Calculated properties

compound; space group; case; functional; ionization energy [eV]
Sr2In2O5; -; (100)-oriented film, approximately 14 Å thick, indexed in the ordered unit cell, with Pb on the outermost Sr sites; TASK; 4.74
Rb2NaNiF6; Fm-3m; (110) slab, 5.9 Å slab; PBEsol; 5.60